Ba2SrCu3O6 [C2/m] was studied in TM (remark: doubtful: it includes the strain energy of another functional's geometry), where its formation energy referenced to the P4/mmm phases of SrCuO<sub>2</sub> and BaCuO<sub>2</sub> equals 10.04 meV per atom.